{"formula": "breyite (CaSiO3)", "sg": "P-1", "case": "H substituting for O (site 1 of 9), 1 in 36", "xc": "LDA", "remark": "doubtful", "total spin moment per cell [Bohr magnetons]": 0.001, "largest local magnetic moment (spin contribution) [Bohr magnetons]": 0.000}
{"formula": "Ga8Te3Se4S", "sg": "P1", "case": "P substituting for Se (site 3 of 4), 1 in 8", "xc": "TASK", "remark": "doubtful: the moment doesn't fit the electron count, so bands are partly filled on this k-mesh", "total spin moment per cell [Bohr magnetons]": 0.556, "largest local magnetic moment (spin contribution) [Bohr magnetons]": 0.057}
{"formula": "ilmenite-type LiNbO3", "case": "Sc at the Nb position, 1 out of 8", "xc": "r2SCAN+D3(BJ)", "total spin moment per cell [Bohr magnetons]": 2, "largest local magnetic moment (spin contribution) [Bohr magnetons]": 0.475}
{"formula": "Cd3SSe2", "sg": "Cc", "case": "As at the S position, 1 out of 6", "xc": "r²SCAN", "total spin moment per cell [Bohr magnetons]": 1, "largest local magnetic moment (spin contribution) [Bohr magnetons]": 0.336}